Calculated properties

When tetragonal TaAu2 (I4/mmm) is calculated with r²SCAN, the phonon-limited resistivity at 300 K along the best direction in r2SCAN is 9.08 μΩ cm, the ratio of the highest to the lowest resistivity by direction in r2SCAN is 1.53, the phonon-limited resistivity at 77 K by Ziman's formula in r2SCAN is 2.03 μΩ cm, the rise of the phonon-limited resistivity with temperature at 300 K in r2SCAN is 0.347 % per K, the Drude lifetime of the electrons at 300 K in r2SCAN is 9.3 fs and the plasma energy in r2SCAN is 7.15 eV. When a (001)-oriented orthorhombic TiTa2CO2 surface (Amm2) is calculated with r²SCAN, the surface energy is 1.71 J/m². We ran r²SCAN+U on tetragonal LaCrO4 (I41/a) and found that its bulk modulus is 135 GPa. We ran MS2 (on a learned potential's structures, which DFT didn't relax again where its forces were small, with any size correction from that potential's own relaxations) on triclinic Sr7Mg5Si8O28 (P1) (ion: Cu, by: interstitial, directions: 1) and found that its migration barrier for interstitial Cu along the easiest path is 2.16 eV. We ran r²SCAN on triclinic Tl2Mg12Cd4InAlSe18 (P1) and found that its energy of formation is -1.16 eV per atom. We ran r²SCAN on a (101)-oriented monoclinic Ni4GeSi surface (P21/m) (no spin) and found that its surface energy is 1.71 J/m². When monoclinic IrTaO4 (C2/c) is calculated with HSE06, the energy of formation is -1.96 eV per atom. We ran r²SCAN on a (001)-oriented tetragonal Ta2WCu surface (P4/nmm) and found that its adsorption energy of whole H2O in r2SCAN is -0.48 eV. When triclinic Sr4SnSi3N8 (P1) is calculated with r²SCAN, the shear modulus is 35 GPa and the Young's modulus is 92 GPa. We ran r²SCAN on monoclinic Li5Ag4CuSc6In4O20 (C2/m) and found that its density is 5.39 g/cm³, its energy above competing phases is 68 meV/atom and its cohesive energy is 5.17 eV/atom. We ran r²SCAN on Si3CO4 (C2/c) and found that its volume is 13.6 Å³ per atom. We ran r²SCAN on YInN2 (P3m1) and found that its volume is 15.3 Å³ per atom. We ran r²SCAN on Sc10C4O7 (P-1) and found that its bulk modulus is 157 GPa. We ran r²SCAN on orthorhombic CoNiB2 (Amm2) and found that its volume is 7.8 Å³ per atom. We ran r²SCANh on triclinic Sr15SnW8O40 (P1) and found that its calculated band gap is 3.36 eV. When SiO2 (R-3c) is calculated with r²SCAN, the net moment is 0.00 μB per atom. We ran r²SCAN on monoclinic LaTiF7 (P21) and found that its shear modulus is 23 GPa and its Young's modulus is 59 GPa. We ran r²SCAN on tetragonal FeCoAl2 (P4/mmm) and found that its density is 5.97 g/cm³, its energy above competing phases is 44 meV/atom, its cohesive energy is 4.49 eV/atom and its states at Fermi level is 0.44 per eV per atom. We ran HSE06 on monoclinic Na2Sr4(O2)5 (C2/m) and found that its calculated least direct gap is 4.80 eV and its calculated band gap with spin-orbit coupling is 4.56 eV. When ZrPt2Sn3 (Pn-3m) is calculated with r²SCAN+rVV10, the energy of formation is -0.71 eV per atom. When orthorhombic RuIr3O8 (Immm) is calculated with r²SCAN, the shear modulus is 108 GPa and the Young's modulus is 288 GPa. When the (10-11) surface of Ba2GaTaO6 (P-3m1) is calculated with r²SCAN, the surface energy is 1.10 J/m². When Ga3BAs4 (Pmn21) is calculated with r²SCAN, the net moment is 0.00 μB per atom. We ran vdW-DF3-opt2 on Ruddlesden-Popper Ba2ZrS4 and found that its net moment is 0.00 μB per atom.